According to PBEsol ΔSCF on r²SCAN+rVV10 geometries, an O atom (in C8H19N2OW; bonded to H and W, and to Hf of the surface) of the adsorbed product of the step O-W(NtBu)2(NMe2)* + H2O → O-W(NtBu)2(OH)* + HNMe2 (earlier: W(NtBu)2(NMe2)2 binds at O-H and loses NMe2 as HNMe2) on hydroxylated m-HfO2(-111) with terminal and bridging OH coverages of 2.3 and 2.3 nm⁻² (coverage 0.76 per nm²) (remark: its lab check passed, but had no case like this; the product may have lower forms) has an O 1s binding energy (referenced to the vacuum level of the adsorbate-free surface, calibrated to one measured line) of 537.53 eV and an O 1s BE shift from the substrate signal of 2.18 eV.
At the HSE06 ΔSCF on r²SCAN+rVV10 geometries level, an O atom (in C2H7GaNO; bonded to H and Ga) of the adsorbed product of the step O-Ga(NMe2)2* + H2O → O-Ga(NMe2)(OH)* + HNMe2 (earlier: Ga(NMe2)3 monomer binds at O-H and loses NMe2 as HNMe2) on hydroxylated (0001) slab of wurtzite ZnO (bridging OH: 5.6 nm⁻²) (coverage 0.92 per nm²) (remark: its lab check passed, but had no case like this; the slab has an unscreened polarization field; the slab's own field lowers the top's lines by roughly 0.2 eV against the substrate's; the product may have lower forms) shows an O 1s binding energy (referenced to the vacuum level of the adsorbate-free surface, calibrated to one measured line) of 534.32 eV and an O 1s BE shift from the substrate signal of 1.20 eV.
At the r²SCAN ΔSCF on r²SCAN+rVV10 geometries level, a surface O atom (bonded to 2 Si, and to Al of the adsorbate; 0.1 Å above the adsorbate-free surface's top heavy atom) beside intact adsorbed AlCl3 on α-cristobalite SiO2(101) with 4.9 Si-H per nm² (coverage 0.61 per nm²) (remark: its lab check passed, but had no case like this) shows an O 1s binding energy (referenced to the vacuum level of the adsorbate-free surface, calibrated to one measured line) of 539.02 eV, an O 1s BE shift from the substrate signal of 1.29 eV, an O 1s BE shift from the substrate line (initial-state part only) of 1.57 eV and a final-state relaxation term in BE(O 1s) − BE(substrate O 1s) of -0.28 eV.
At the r²SCAN ΔSCF on r²SCAN+rVV10 geometries level, an O atom (bonded to C, and to Al of the surface; O-C 1.17 Å, O-surface Al 2.05 Å; one of 2 alike) of intact adsorbed dicobalt hexacarbonyl tert-butylacetylene on bare α-Al2O3(0001) (coverage 0.73 per nm²) (remark: its lab check passed, but had no case like this; a bond of the surface opens; less sure, as electrons probably drifted into a level that the hole pulls down) shows an O 1s binding energy (referenced to the vacuum level of the adsorbate-free surface, calibrated to one measured line) of 539.74 eV, an O 1s BE shift from the substrate signal of 4.40 eV and a final-state relaxation term in BE(O 1s) − BE(substrate O 1s) of -0.29 eV.